DFT results

With r2SCAN-D4//ωB97X-D3(BJ), we obtain for gaseous Ru(EtCp)(dmpd) (name: (2,4-dimethylpentadienyl)(ethylcyclopentadienyl)ruthenium (DER)) (remark: not checked against measurements) a VIE of 6.88 eV and an adiabatic ionisation potential (AIP) of 6.43 eV.

Calculations on gaseous GeCl3(NEt2) (name: trichloro(diethylamino)germane) with r2SCAN-D4//ωB97X-D3(BJ) (remark: not checked against measurements) yield a VIE of 8.60 eV, an electron affinity E(optimized neutral) − E(optimized anion) of 1.54 eV and an E(neutral) − E(anion) at the anion's equilibrium geometry of 3.06 eV.